Al3 N8 V3 (R3, #146)
functional: PBEsol
volume: 11.4 Å³ per atom

ordered Ta0.5Nb0.5C (R-3m, #166)
functional: PBE
volume: 11.1 Å³ per atom